First-principles data

Task: estimate the rVV10 result for trigonal Cr₂Ru (P3̄m1) (remark: doubtful: it includes the strain energy of another functional's geometry).
Answer: formation energy from the elements 0.16 eV per atom

Q: What does HSE give for Ba3ScPt4 (P4/mmm)?
A: The formation energy from the elements is -0.83 eV per atom.

Task: estimate the rVV10 result for tetragonal HfSn₃O₈ (P422).
Answer: V/N 11.6 Å³ per atom

Q: What does GGA-PBEsol give for Y6Rh2Al5GaGe4 (Amm2)?
A: The near-Fermi-level density of states (DOS, window half-width ≈ 0.4 eV) is 0.301 states/eV per atom.